Simulation summary

Cu1 Ni2 Sc2 (No. 71) by DFT-r2SCAN => absorption of a small sphere in water (400 to 700 nm) 16 μm²/μm³, absorption of a small sphere in water (700 to 1350 nm) 5.9 μm²/μm³
Mo1 Ta1 W1 (No. 156) by DFT-r2SCAN => absorption of a small sphere in water (400 to 700 nm) 11 μm²/μm³, absorption of a small sphere in water (700 to 1350 nm) 4.1 μm²/μm³
tetragonal erbium disilicide by DFT-r2SCAN => absorption of a small sphere in water (400 to 700 nm) 14 μm²/μm³, absorption of a small sphere in water (700 to 1350 nm) 4.0 μm²/μm³
Ni5Al3 (Pbam) by DFT-r2SCAN => absorption of a small sphere in water (400 to 700 nm) 23 μm²/μm³, absorption of a small sphere in water (700 to 1350 nm) 4.4 μm²/μm³
Ag2 Ba1 In1 Te4 (No. 121) by r2SCAN+rVV10 => absorption of a small sphere in water (400 to 700 nm) 8.4 μm²/μm³, absorption of a small sphere in water (700 to 1350 nm) 2.7 μm²/μm³
CsCl-type NiGa by DFT-r2SCAN => absorption of a small sphere in water (400 to 700 nm) 22 μm²/μm³, absorption of a small sphere in water (700 to 1350 nm) 10 μm²/μm³
Al1 Ca1 Ni3 Zn1 (No. 10) by DFT-r2SCAN => absorption of a small sphere in water (400 to 700 nm) 21 μm²/μm³, absorption of a small sphere in water (700 to 1350 nm) 5.7 μm²/μm³
Ba4Cu3Au (Pmm2) by DFT-r2SCAN => absorption of a small sphere in water (400 to 700 nm) 32 μm²/μm³, absorption of a small sphere in water (700 to 1350 nm) 7.6 μm²/μm³
Al3 Pd1 Sc4 (No. 123) by DFT-r2SCAN => absorption of a small sphere in water (400 to 700 nm) 17 μm²/μm³, absorption of a small sphere in water (700 to 1350 nm) 4.4 μm²/μm³
Ag4 Mg1 Sb2 (No. 166) by DFT-r2SCAN => absorption of a small sphere in water (400 to 700 nm) 9.9 μm²/μm³, absorption of a small sphere in water (700 to 1350 nm) 3.1 μm²/μm³
Ag1 Mg2 Pd3 (No. 65) by DFT-r2SCAN => absorption of a small sphere in water (400 to 700 nm) 23 μm²/μm³, absorption of a small sphere in water (700 to 1350 nm) 5.4 μm²/μm³
SrCuBi2 (P4/nmm) by r2SCAN+rVV10 => absorption of a small sphere in water (400 to 700 nm) 22 μm²/μm³, absorption of a small sphere in water (700 to 1350 nm) 6.8 μm²/μm³
Mo1 Ni9 Sc2 (No. 123) by DFT-r2SCAN => absorption of a small sphere in water (400 to 700 nm) 8.5 μm²/μm³, absorption of a small sphere in water (700 to 1350 nm) 2.5 μm²/μm³
Au1 Sc1 Zn1 (No. 189) by DFT-r2SCAN => absorption of a small sphere in water (400 to 700 nm) 19 μm²/μm³, absorption of a small sphere in water (700 to 1350 nm) 5.4 μm²/μm³
B6 Ho2 Ni3 (No. 65) by DFT-r2SCAN => absorption of a small sphere in water (400 to 700 nm) 19 μm²/μm³, absorption of a small sphere in water (700 to 1350 nm) 4.6 μm²/μm³
Mg1 Ni2 Y2 (No. 71) by DFT-r2SCAN => absorption of a small sphere in water (400 to 700 nm) 19 μm²/μm³, absorption of a small sphere in water (700 to 1350 nm) 6.2 μm²/μm³
C3 Hf1 N1 Zr3 (No. 160) by DFT-r2SCAN => absorption of a small sphere in water (400 to 700 nm) 12 μm²/μm³, absorption of a small sphere in water (700 to 1350 nm) 12 μm²/μm³
LaRhAg2 (I4/mmm) by DFT-r2SCAN => absorption of a small sphere in water (400 to 700 nm) 11 μm²/μm³, absorption of a small sphere in water (700 to 1350 nm) 4.7 μm²/μm³
H9 Ni2 Zr4 (No. 2) by DFT-r2SCAN => absorption of a small sphere in water (400 to 700 nm) 17 μm²/μm³, absorption of a small sphere in water (700 to 1350 nm) 6.1 μm²/μm³
CuPtSnS4 (Imma) by DFT-r2SCAN => absorption of a small sphere in water (400 to 700 nm) 13 μm²/μm³, absorption of a small sphere in water (700 to 1350 nm) 8.4 μm²/μm³
SrYb2(PO4)2·2H2O (No. 12) by DFT-r2SCAN => absorption of a small sphere in water (400 to 700 nm) 4.7 μm²/μm³, absorption of a small sphere in water (700 to 1350 nm) 3.0 μm²/μm³
elemental gallium (Ga) (No. 63) by DFT-r2SCAN => absorption of a small sphere in water (400 to 700 nm) 4.1 μm²/μm³, absorption of a small sphere in water (700 to 1350 nm) 1.7 μm²/μm³
Ir2 Mg1 Zr1 (No. 123) by DFT-r2SCAN => absorption of a small sphere in water (400 to 700 nm) 16 μm²/μm³, absorption of a small sphere in water (700 to 1350 nm) 4.3 μm²/μm³
Ca2Ag3InGe4 (P-4m2) by DFT-r2SCAN => absorption of a small sphere in water (400 to 700 nm) 16 μm²/μm³, absorption of a small sphere in water (700 to 1350 nm) 6.4 μm²/μm³
Au1 Si3 Sr2 Zn4 (No. 115) by DFT-r2SCAN => absorption of a small sphere in water (400 to 700 nm) 12 μm²/μm³, absorption of a small sphere in water (700 to 1350 nm) 8.2 μm²/μm³
Ga1 Ir2 Ni1 Zn2 Zr3 (No. 38) by DFT-r2SCAN => absorption of a small sphere in water (400 to 700 nm) 13 μm²/μm³, absorption of a small sphere in water (700 to 1350 nm) 5.5 μm²/μm³
SrMnAs2 (P4/nmm) by DFT-r2SCAN => absorption of a small sphere in water (400 to 700 nm) 20 μm²/μm³, absorption of a small sphere in water (700 to 1350 nm) 9.1 μm²/μm³
Al1 Ba2 Li1 Si2 (No. 72) by DFT-r2SCAN => absorption of a small sphere in water (400 to 700 nm) 11 μm²/μm³, absorption of a small sphere in water (700 to 1350 nm) 2.6 μm²/μm³
Ca4ScHf3As8 (R-3m) by DFT-r2SCAN => absorption of a small sphere in water (400 to 700 nm) 18 μm²/μm³, absorption of a small sphere in water (700 to 1350 nm) 4.9 μm²/μm³
Br3 F1 Pd1 (No. 12) by DFT-r2SCAN => absorption of a small sphere in water (400 to 700 nm) 30 μm²/μm³, absorption of a small sphere in water (700 to 1350 nm) 6.1 μm²/μm³
Fe1 Ru2 Ta1 (No. 123) by DFT-r2SCAN => absorption of a small sphere in water (400 to 700 nm) 7.7 μm²/μm³, absorption of a small sphere in water (700 to 1350 nm) 2.8 μm²/μm³
SrCuZn (P-6m2) by DFT-r2SCAN => absorption of a small sphere in water (400 to 700 nm) 30 μm²/μm³, absorption of a small sphere in water (700 to 1350 nm) 8.4 μm²/μm³